First-principles data

Formula, Space group, Case, Theory, Remark, ΔE_sub [eV]
K₂TiWO₆, "Amm2, no. 38", "Cl_{O} defect (next to 1 W), 1 in every 18 substituted", revPBE, doubtful: it includes the strain energy of another functional's geometry, 1.67
Co₂ZrSi₂, "I4/mmm, no. 139", "Sb_{Si} defect, 1 in every 10 substituted", PBEsol, -, 2.20
β-silicon nitride, -, "S_{N} defect (site 1 of 2), 1 in every 24 substituted", PBE, doubtful: it includes the strain energy of another functional's geometry, 5.36
ordered Sc₀.₅Al₀.₅N, "P-3m1, no. 164", "Cd_{Al} defect (site 1 of 2), 1 in every 12 substituted", LDA, doubtful: it includes the strain energy of another functional's geometry, 6.09
GeSi2N4, I-42d, "V substituting for Ge, 1 in 4", PBE, -, -0.73
Ti₆C₅N, "C2/m, no. 12", "O_{C} defect (site 1 of 3), 1 in every 15 substituted", PBE, doubtful: it includes the strain energy of another functional's geometry, -4.03
K2GeAs2, C2/c, "Se substituting for As, 1 in 12", PBE, -, -0.52
ordered InSe₀.₂₅S₀.₇₅, "Pm, no. 6", "N_{Se} defect, 1 in every 4 substituted", r2SCAN+D3(BJ)-ATM, -, 3.12
ordered Mg₀.₂₅Zn₀.₇₅O, "P3m1, no. 156", "N_{O} defect (site 4 of 4), 1 in every 16 substituted", MACE-MPA-0 (machine-learned potential), -, 3.95
TaPtS3Se, P3m1, "N substituting for S (site 2 of 3), 1 in 12", rev-vdW-DF2, doubtful: it includes the strain energy of another functional's geometry, 3.09
ordered Ge₀.₄Si₀.₆, "C2/m, no. 12", "Sb_{Ge} defect (next to 4 Ge), 1 in every 12 substituted", MACE-MPA-0 (machine-learned potential), -, 0.59
In₄Te₃ (tetraindium tritelluride), "R-3m, no. 166", "Pb_{In} defect (next to 6 Te), 1 in every 16 substituted", r2SCAN, -, -0.20
YSc₂In₂N₅, "Imm2, no. 44", "O_{N} defect (site 1 of 5), 1 in every 15 substituted", MACE-MPA-0 (machine-learned potential), -, -3.32
AgCuAs2Te2, Pmn21, "Se substituting for Te (next to 3 Ag and 1 As), 1 in 8", PET-OMat-S (machine-learned potential), -, -0.21
ZrWMo2Si4, Pmm2, "Ta substituting for W, 1 in 4", r2SCAN+SOC, doubtful: it includes the strain energy of another functional's geometry, -0.60
PtSeTe, "P3m1, no. 156", "Br_{Se} defect, 1 in every 9 substituted", MACE-MPA-0 (machine-learned potential), doubtful: it includes the strain energy of another functional's geometry, 0.18
WTaS2Se2, P-6m2, "In substituting for Ta, 1 in 4", PBE+D3(BJ), -, 3.96
ordered Mg₀.₅Zn₀.₅O, "P3m1, no. 156", "Li_{Zn} defect (site 2 of 2), 1 in every 8 substituted", PET-OMat-S (machine-learned potential), -, 0.49
layered hexagonal aluminum nitride, "P6₃/mmc, no. 194", "C_{N} defect, 1 in every 24 substituted", PBEsol, -, 4.63
ordered W₀.₂₅Mo₀.₇₅S₂, "Pmm2, no. 25", "Ta_{Mo} defect (site 3 of 3), 1 in every 6 substituted", MACE-MPA-0+D3(BJ) (machine-learned potential), -, -0.41
GaAlO₃, "R-3, no. 148", "Hg_{Ga} defect, 1 in every 8 substituted", PBEsol, -, 6.34
TiMoSeTe₃, "P3m1, no. 156", "Sb_{Mo} defect, 1 in every 4 substituted", PET-OMat-S (machine-learned potential), doubtful: it includes the strain energy of another functional's geometry, 2.72
WMoCuAl₅, "P4/mmm, no. 123", "Pt_{Cu} defect, 1 in every 4 substituted", SevenNet-0 (machine-learned potential), -, -1.34
PtGe2, Pnnm, "As substituting for Ge, 1 in 16", PBEsol, -, -0.08